formula & symmetry & case & lab value & functional & remark & result \\
\hline
tetragonal barium titanate & - & - & band gap 3.3 eV (tetragonal) & HSE & - & calculated band gap 3.35 eV \\
V2CoIrSi2 & P-4m2, No. 115 & -1% uniaxial strain along [110] & - & GGA-PBEsol & doubtful: the gap is so narrow that the bands may be crossed or inverted & calculated band gap 0.14 eV \\
Cd2HgZnS4 & Cm, No. 8 & - & - & WC & doubtful: it includes the strain energy of another functional's geometry & formation energy -0.56 eV per atom \\
Cr2TiTaN4 & Cm & - & - & mBEEF & - & magnetic moment 0.00 μB per atom \\
Sr2AgAuBi2 & P-4m2 & +2% uniaxial strain along [100] & - & LDA & - & density of states within about 0.2 eV of the Fermi level 0.109 states/eV per atom \\
Fr2ZnCdAs2 & P-6m2 & - & - & r²SCAN & - & volume 34.3 Å³ per atom \\
NbRu2Ni & P4/mmm & -3.6% biaxial strain in the (100) plane, other dimensions held & - & LDA & - & density of states within about 0.2 eV of the Fermi level 0.785 states/eV per atom; mean Fermi velocity 4.526 10⁵ m/s \\
neon & Im-3m, No. 229 & - & Ne (solid, Fm-3m): band gap 21.42 eV (Wannier exciton series limit, exciton absorption spectra) & revPBE0 & - & calculated smallest direct gap 15.78 eV \\